crystal	space group	system	method	result
BaSrZn2SiSn	P3m1	(11-20)-oriented surface, slab thickness = 8.9 Å	r2SCAN+SOC	calculated minimum direct energy gap 0.426 eV
MnAu2Zn	Fm-3m	(1 1 0)-oriented surface, slab thickness = 6.6 Å	HSE06	N(E) within ~0.2 eV of E_F 0.316 states/eV per atom; spin polarisation of the electronic states near the Fermi level -15.79 %; largest single-site spin moment (m_max) 4.608 Bohr magnetons